Calculated properties

We ran r2SCAN+rVV10 on Al–Ga co-doped polar o-phase Hf$_{0.5}$Zr$_{0.5}$O$_{2}$ (Pca2_1) with Al on 3.12% and Ga on 3.12% of cation sites, compensated by vacancies on 1.56% of O sites (zero stress, one Hf$_{15}$Zr$_{15}$AlGaO$_{63}$ SQS supercell, coherent switching path through the t-phase) (remark: not checked against measurements; the tetragonal structure is distorted) and found that its barrier height for polarization switching is 47.6 meV per formula unit, its end-point energy difference of the switching path (final minus initial) at fixed dopant arrangement is 36.9 meV per formula unit and its P$_{s}$ = ΔP/2 along the c axis is 44.2 μC/cm2.
We ran PBEsol on wurtzite-type Al$_{0.75}$Sc$_{0.25}$N with gallium substituted on 16.7% of the cation sites (biaxially strained (-3%) (0001) film, single Al$_{28}$Sc$_{12}$Ga$_{8}$N$_{48}$ SQS, coherent polarization reversal through the layered hexagonal phase) (remark: not checked against measurements) and found that its barrier height for polarization switching is 531.1 meV per formula unit and its end-point energy difference of the switching path (final minus initial) at fixed dopant arrangement is 3.8 meV per formula unit.
We ran LDA on La/Nb co-substituted Pca2₁ HfO$_{2}$ (La on 3.12% of cation sites, Nb on 3.12% of cation sites) (zero external stress, single Hf$_{30}$LaNbO$_{64}$ SQS cell, concerted ferroelectric switching by O migration across the cation layers via Pbcm) (remark: not checked against measurements) and found that its barrier height for polarization switching is 154.7 meV per formula unit, its end-point energy difference of the switching path (final minus initial) at fixed dopant arrangement is 0.3 meV per formula unit and its P$_{s}$ = ΔP/2 along the c axis is 67.4 μC/cm2.
When polar orthorhombic (Pca21) HfO2 with B on 6.25% of the cation sites and compensating vacancies on 1.56% of the O sites (stress-free, one quasi-random Hf30B2O63 cell, uniform polarization reversal with oxygen crossing the cation planes, through Pbcm) is calculated with HSE06 on r2SCAN+rVV10 geometries (remark: not checked against measurements), the barrier height for polarization switching is 247.6 meV per formula unit.
We ran HSE06 on r2SCAN+rVV10 geometries on polar orthorhombic (Pca21) HfO2 with Sc on 12.5% of the cation sites and Nb on 12.5% of the cation sites (stress-free, one quasi-random Hf24Sc4Nb4O64 cell, uniform polarization reversal with the polar and spacer layers swapping roles) (remark: not checked against measurements; may be too low, as this method's own top may lie elsewhere) and found that its barrier height for polarization switching is 31.4 meV per formula unit.
We ran LDA on polar orthorhombic (Pca21) Hf0.5Zr0.5O2 with Y on 6.25% of the cation sites and compensating vacancies on 1.56% of the O sites ((111) film at 0% biaxial strain, one quasi-random Hf15Zr15Y2O63 cell, lowest unconstrained path found for polarization reversal in 32 formula units) (remark: not checked against measurements) and found that its barrier height for polarization switching is 36.2 meV per formula unit.
When Y/Ta co-substituted Pca2₁ ZrO$_{2}$ (Y on 6.25% of cation sites, Ta on 6.25% of cation sites) (σ = 0, Zr$_{28}$Y$_{2}$Ta$_{2}$O$_{64}$ SQS (one configuration), lowest path found for P reversal of 32 f.u., no constraint on the path) is calculated with PBEsol (remark: not checked against measurements), the barrier height for polarization switching is 31.7 meV per formula unit.
We ran PBEsol on polar orthorhombic (Pca21) HfO$_{2}$ with Zr on 25% of the cation sites (σ = 0, Hf$_{24}$Zr$_{8}$O$_{64}$ SQS (one configuration), lowest path found for P reversal of 32 f.u., no constraint on the path) (remark: not checked against measurements) and found that its barrier height for polarization switching is 58.6 meV per formula unit.
We ran LDA on the noncentrosymmetric orthorhombic Pca2₁ polymorph of Hf$_{0.25}$Zr$_{0.75}$O$_{2}$ (σ = 0, Zr$_{24}$Hf$_{8}$O$_{64}$ SQS (one configuration), lowest path found for P reversal of 32 f.u., no constraint on the path) (remark: not checked against measurements; its saddle is one of uniform reversal) and found that its barrier height for polarization switching is 45.7 meV per formula unit.
We ran LDA on wurtzite-type GaN with boron substituted on 4.17% of the cation sites (biaxially strained (+2%) (0001) film, single Ga$_{46}$B$_{2}$N$_{48}$ SQS, coherent polarization reversal through the layered hexagonal phase) (remark: not checked against measurements) and found that its barrier height for polarization switching is 460.7 meV per formula unit and its end-point energy difference of the switching path (final minus initial) at fixed dopant arrangement is 0.0 meV per formula unit.
We ran HSE06 on r2SCAN+rVV10 geometries on polar orthorhombic (Pca21) ZrO2 ((001) film at 0% biaxial strain, lowest unconstrained path found for polarization reversal in 32 formula units) (remark: not checked against measurements) and found that its barrier height for polarization switching is 37.9 meV per formula unit.
When polar orthorhombic (Pca21) Hf0.5Zr0.5O2 with Yb on 12.5% of the cation sites and compensating vacancies on 3.12% of the O sites (stress-free, one quasi-random Hf14Zr14Yb4O62 cell, uniform polarization reversal with oxygen crossing the cation planes, through Pbcm) is calculated with r²SCAN (remark: not checked against measurements), the barrier height for polarization switching is 177.5 meV per formula unit, the end-point energy difference of the switching path (final minus initial) at fixed dopant arrangement is 18.4 meV per formula unit and the P$_{s}$ = ΔP/2 along the c axis is 70.9 μC/cm2.
When the noncentrosymmetric orthorhombic Pca2₁ polymorph of HfO$_{2}$ ((101)-oriented layer strained biaxially by +1%, whole-crystal polarization flip in which oxygen goes through the planes of metal atoms, by way of Pbcm) is calculated with r2SCAN+rVV10 (remark: not checked against measurements), the barrier height for polarization switching is 186.3 meV per formula unit, the P$_{s}$ = ΔP/2 along the c axis is 69.2 μC/cm2 and the spontaneous polarization in the film thickness direction is 49.3 μC/cm2.
We ran LDA on polar orthorhombic (Pca21) HfO2 with Gd on 3.12% of the cation sites and Ta on 3.12% of the cation sites (stress-free, one quasi-random Hf30GdTaO64 cell, uniform polarization reversal with oxygen crossing the cation planes, through Pbcm) (remark: not checked against measurements) and found that its barrier height for polarization switching is 158.7 meV per formula unit, its end-point energy difference of the switching path (final minus initial) at fixed dopant arrangement is 0.1 meV per formula unit and its P$_{s}$ = ΔP/2 along the c axis is 67.3 μC/cm2.
We ran r²SCAN on Hf$_{0.5}$Zr$_{0.5}$O$_{2}$:Ni (Pca2₁, 9.38% cation-site substitution, 4.69% of O sites vacant for charge balance) (σ = 0, Zr$_{15}$Hf$_{14}$Ni$_{3}$O$_{61}$ SQS (one configuration), lowest path found for P reversal of 32 f.u., no constraint on the path) (remark: not checked against measurements) and found that its barrier height for polarization switching is 49.0 meV per formula unit.
We ran PBEsol on wurtzite AlN with Sc on 16.7% of the cation sites ((0001) film at +3% biaxial strain, one quasi-random Al40Sc8N48 cell, uniform polarization reversal through the layered hexagonal structure) (remark: not checked against measurements) and found that its barrier height for polarization switching is 101.2 meV per formula unit and its end-point energy difference of the switching path (final minus initial) at fixed dopant arrangement is 0.6 meV per formula unit.
We ran r2SCAN+rVV10 on ZrO$_{2}$:Mn (Pca2₁, 9.38% cation-site substitution, 4.69% of O sites vacant for charge balance) (σ = 0, Zr$_{29}$Mn$_{3}$O$_{61}$ SQS (one configuration), lowest path found for P reversal of 32 f.u., no constraint on the path) (remark: not checked against measurements; a more distorted form of the stress-free polar phase is lower; its saddle is one of uniform reversal) and found that its barrier height for polarization switching is 12.2 meV per formula unit.
When Sc/Ta co-substituted Pca2₁ HfO$_{2}$ (Sc on 3.12% of cation sites, Ta on 3.12% of cation sites) (zero stress, one Hf$_{30}$ScTaO$_{64}$ SQS supercell, coherent switching path through the t-phase) is calculated with HSE06 on r2SCAN+rVV10 geometries (remark: not checked against measurements), the barrier height for polarization switching is 78.1 meV per formula unit.
When wurtzite GaN with B on 8.33% of the cation sites ((0001) film at -1% biaxial strain, one quasi-random Ga44B4N48 cell, uniform polarization reversal through the layered hexagonal structure) is calculated with HSE06 on r2SCAN+rVV10 geometries (remark: not checked against measurements), the barrier height for polarization switching is 509.3 meV per formula unit.
We ran LDA on polar orthorhombic (Pca21) Hf0.5Zr0.5O2 with Ce on 6.25% of the cation sites ((001) film at 0% biaxial strain, one quasi-random Hf15Zr15Ce2O64 cell, uniform polarization reversal through the tetragonal structure) (remark: not checked against measurements) and found that its barrier height for polarization switching is 46.3 meV per formula unit, its end-point energy difference of the switching path (final minus initial) at fixed dopant arrangement is 2.7 meV per formula unit and its P$_{s}$ = ΔP/2 along the c axis is 53.5 μC/cm2.
When polar orthorhombic (Pca21) Hf0.5Zr0.5O2 with Ca on 3.12% of the cation sites and compensating vacancies on 1.56% of the O sites ((001) film at +1% biaxial strain, one quasi-random Zr16Hf15CaO63 cell, uniform polarization reversal through the tetragonal structure) is calculated with LDA (remark: not checked against measurements; the tetragonal structure is no minimum here, so the path may pass by others), the barrier height for polarization switching is 48.3 meV per formula unit, the end-point energy difference of the switching path (final minus initial) at fixed dopant arrangement is 14.4 meV per formula unit and the P$_{s}$ = ΔP/2 along the c axis is 49.0 μC/cm2.
We ran r2SCAN+rVV10 on wurtzite AlN with Zn on 18.8% of the cation sites and compensating vacancies on 6.25% of the N sites (stress-free, one quasi-random Al39Zn9N45 cell, lowest unconstrained path found for polarization reversal in 48 formula units) (remark: not checked against measurements) and found that its barrier height for polarization switching is 76.4 meV per formula unit.
We ran r²SCAN on wurtzite Zn0.67Mg0.33O with Ti on 2.08% of the cation sites and compensating vacancies on 2.08% of the cation sites (stress-free, one quasi-random Zn30Mg16TiO48 cell, lowest unconstrained path found for polarization reversal in 48 formula units) (remark: not checked against measurements) and found that its barrier height for polarization switching is 34.4 meV per formula unit.
We ran PBEsol on wurtzite-type ZnO with magnesium substituted on 33.3% of the cation sites (biaxially strained (-3%) (0001) film, single Zn$_{32}$Mg$_{16}$O$_{48}$ SQS, coherent polarization reversal through the layered hexagonal phase) (remark: not checked against measurements) and found that its barrier height for polarization switching is 332.1 meV per formula unit and its end-point energy difference of the switching path (final minus initial) at fixed dopant arrangement is -0.1 meV per formula unit.